Simulation summary

| crystal | symmetry | case | theory | remark | result | experiment |
|---|---|---|---|---|---|---|
| SrHI | No. 129 | - | r2SCAN meta-GGA | - | bulk modulus 16 GPa | - |
| GeSiS4 | I-4 | - | r2SCAN meta-GGA | - | formation energy -0.57 eV per atom | - |
| BeAl2SiN4 | No. 7 | - | GW (G0W0@r2SCAN) | - | theoretical band gap 7.29 eV | - |
| W2ReSi | P42/mmc | - | r2SCAN meta-GGA | - | bulk modulus 309 GPa | - |
| Ti2V3H | No. 119 | (101) slab | r2SCAN meta-GGA | - | surface energy 2.12 J/m² | - |
| IrCuZn3 | Cmmm | - | r2SCAN meta-GGA | - | magnetic moment 0.00 μB per atom | - |
| Mo2ReC3 | No. 189 | - | r2SCAN meta-GGA | - | volume 10.2 Å³ per atom | - |
| Ti3BO | R-3m | (0001) surface | r2SCAN meta-GGA | - | surface energy 1.69 J/m² | - |
| KIn5S8 | C2/m | - | HSE06 hybrid DFT | - | theoretical least direct gap 2.41 eV; theoretical band gap with spin-orbit coupling 2.32 eV | - |
| orthorhombic CoSe2 | No. 58 | - | r2SCAN meta-GGA | - | density 6.90 g/cm³; energy above competing phases -43 meV/atom; cohesive energy 3.60 eV/atom; states at Fermi level 0.29 per eV per atom | density 7.22 g/cm³ (hastite, calculated from X-ray cell) |
| Nb2Tc | No. 139 | - | r2SCAN meta-GGA | - | density 9.41 g/cm³; energy above competing phases -11 meV/atom; cohesive energy 6.69 eV/atom; states at Fermi level 0.41 per eV per atom | - |
| BaFeTaO5 | No. 2 | - | r2SCAN+U | - | density 6.90 g/cm³ | - |
| Bi2CuInO6 | No. 61 | - | HSE06+D3 | - | theoretical least direct gap 1.61 eV; density 8.66 g/cm³ | - |
| Pt4Au5P | Cmmm | - | r2SCAN meta-GGA | - | density 18.18 g/cm³; states at Fermi level 0.33 per eV per atom | - |
| NaCaNi2Ti8N12 | No. 12 | (711) slab | r2SCAN meta-GGA | - | surface energy 1.05 J/m² | - |
| Rb2KI2 | P3m1 | - | rev-vdW-DF2 | - | formation energy -1.20 eV per atom | - |
| Lu2ZnO4 | No. 70 | - | r2SCAN meta-GGA | - | density 8.69 g/cm³; energy above competing phases 137 meV/atom; cohesive energy 6.16 eV/atom | - |
| Y3NiHfN5 | No. 160 | - | r2SCAN meta-GGA | - | density 6.69 g/cm³; energy above competing phases 143 meV/atom; cohesive energy 6.21 eV/atom | - |
| SrCaAg2Bi2 | No. 11 | (101) slab | r2SCAN+rVV10 | - | ionization energy 3.37 eV | - |
| Mo3Ge2 | P63/mmc | - | r2SCAN meta-GGA | - | density 9.16 g/cm³; energy above competing phases 228 meV/atom; cohesive energy 4.85 eV/atom; states at Fermi level 0.68 per eV per atom | - |
| Zn2Ti2O5 | Cm | - | r2SCAN+U | the magnetic order is undecided | largest atomic moment 0.59 μB; magnetisation 0.00 T; size of the spin polarisation at Fermi level 2 %; lead of parallel spins over the best other order -1 meV per magnetic atom | - |
| ZrReB4 | No. 65 | - | r2SCAN meta-GGA | - | theoretical band gap 0.00 eV | - |
| Cu2PdO3 | No. 15 | - | r2SCAN+U | - | bulk modulus 170 GPa | - |
| Sc3InSe6 | No. 21 | - | r2SCAN+rVV10 | - | volume 24.4 Å³ per atom | - |
| CoSc2ZrO6 | No. 1 | - | r2SCAN+U | the magnetic order is undecided | magnetic moment 0.15 μB per atom | - |
| Zr3Co2Pd2Sn3 | No. 119 | double counting: fixed, bands: r2scan, kelvin: 600 | r2SCAN+DMFT at 600 K with a fixed double counting | - | magnetic ions' share of the states at the poorer edge of the gap by DMFT, taken as 0 if there is no gap or a wide band sets it 0.00 % | - |
| V2SnC MAX phase | No. 194 | - | r2SCAN meta-GGA | - | bulk modulus 138 GPa | - |
| Li2HgSnTe4 | Pmn21 | - | r2SCAN+rVV10 | - | formation energy -0.55 eV per atom | - |
| MgSe | No. 129 | - | r2SCAN+rVV10 | - | volume 23.8 Å³ per atom | - |
| Ni3As2 | Imm2 | - | r2SCAN+rVV10 | - | density 8.17 g/cm³; cohesive energy 4.37 eV/atom; states at Fermi level 0.483 per eV per atom | Ni3As2 (tetragonal): density 7.86 g/cm³ (273 K) |
| ordered W0.5Mo0.5Te2 | No. 187 | - | r2SCAN meta-GGA | - | formation energy -0.19 eV per atom | - |
| ScPtAs | No. 216 | - | r2SCAN meta-GGA | - | density 9.08 g/cm³; energy above competing phases 16 meV/atom; cohesive energy 5.45 eV/atom; states at Fermi level 0.00 per eV per atom | - |